First-principles data

Calculations on Ga<sub>2</sub>Au<sub>2</sub>SiO<sub>4</sub> [Cm] (spin polarization neglected) with r2SCAN yield a calculated band gap E<sub>g</sub> of 1.31 eV.

Calculations on MnCu4C2S2 [P1] with r2SCAN+rVV10 yield a mass density of 5.15 g/cm³, an energy relative to competing phases of 76 meV/atom, a cohesive energy of the solid of 4.86 eV/atom and a density of states at the Fermi level of 0.10 per eV per atom.

Calculations on MgCu<sub>2</sub>O<sub>4</sub> [I4<sub>1</sub>/amd] with r2SCAN yield a K<sub>0</sub> of 83 GPa.

Calculations on chalcopyrite CuGaS2 [I-42d] with r2SCAN yield an exothermicity of the O<sub>2</sub> uptake reaction of 4.04 eV per molecule and a first-step O<sub>2</sub> uptake by mass of 6.1 %.